DFT results

1. bixbyite indium(III) oxide (Ia3̄), indium-site gallium paired with interstitial oxygen, defect charge 0, In site with CN = 6, host d(In–O) = 2.13–2.23 Å: DFT (r2SCAN) (remark: such values missed their lab check, which had only other elements) In 3d XPS binding energy shift from the pristine host (initial-state approximation, one atom 3.1 Å away from the defect center) 0.06 eV, In 3d XPS binding energy shift from the pristine host (initial-state approximation, one atom 3.2 Å away from the defect center) -0.03 eV, indium 3d initial-state core-level shift (CLS) in binding energy with respect to the pristine crystal, for the one atom with the lower value among 2 inequivalent types 3.3 Å from the center of the defect 0.01 eV, In 3d BE shift vs. defect-free bulk in the initial-state approximation (single atom 3.3 Å from the defect centre, higher-valued of 2 environments at this distance) 0.11 eV, In 3d XPS binding energy shift from the pristine host (initial-state approximation, one atom 3.4 Å away from the defect center) 0.08 eV, In 3d XPS binding energy shift from the pristine host (initial-state approximation, one atom 4.0 Å away from the defect center) 0.11 eV